| compound | symmetry | method | hole eff. mass (directional harmonic avg.) [m0] |
|---|---|---|---|
| ordered Mg0.25Zn0.75Te | P3m1, no. 156 | vdW-DF-cx | 0.255 |